Compound & Symmetry & Case & Theory & Remark & Result \\
\hline
InGaZnO4 & P2/m & P on O's site, with its cations ordered, on the O site with 3 In + 1 Zn neighbours at a mean 2.12 Å, net spin 1 μB at charge +6 and 0 μB at charge +5 & r2SCAN meta-GGA & it has rearranged away from the named sites; one charge is never the lowest (negative U); an unsure charge correction; one charge would lose its carrier to a band; such values missed their lab check & effective phonon energy (charge +6, along the +6/+5 configuration coordinate) 18 meV; relaxation energy (charge +5, from the geometry of charge +6) 0.88 eV; Huang Rhys factor (charge +5, from the geometry of charge +6) 38; effective phonon energy (charge +5, along the +6/+5 configuration coordinate) 18 meV; emission width at 0 K (electron capture at charge +6) 0.38 eV \\
monoclinic hafnium oxide & P2$_{1}$/c, no. 14 & substitutional N impurity at the O site (N$_{O}$), 3-fold Hf-coordinated O site, mean distance 2.08 Å, total magnetic moment 1 μB for q = +2 and 0 μB for q = +1, metastable configuration for q = +1 & r2SCAN meta-GGA & it has rearranged away from the named sites; one charge is never the lowest (negative U); such values missed their lab check & effective phonon energy (charge +2, along the +2/+1 configuration coordinate) 22 meV; relaxation energy (charge +1, from the geometry of charge +2) 1.28 eV; Huang Rhys factor (charge +1, from the geometry of charge +2) 46; effective phonon energy (charge +1, along the +2/+1 configuration coordinate) 24 meV; emission width at 0 K (electron capture at charge +2) 0.44 eV \\